| Crystal | System | Functional | Remark | Nuclear quadrupole coupling constant C_Q of ¹⁷O [MHz] | EFG tensor asymmetry |
|---|---|---|---|---|---|
| InGaZnO4 in a low-density amorphous state at 5.53 g/cm³ | O atom (bonded to 1 In, 1 Ga and 1 Zn; 3.48 Å from the defect) at interstitial H (charge -1; as a hydroxyl; nearest metals Ga at 2.4 Å, Zn at 2.5 Å, Zn at 2.5 Å, Zn at 2.9 Å and Ga at 3.1 Å) | r2SCAN meta-GGA | such values missed their lab check; a learned potential made the glass; it may ionize in a larger cell; metals trap two of the electrons, and in HSE06 such forms are almost never as stable as charge +1; includes a lasting rearrangement of the glass | 5.08 | 0.59 |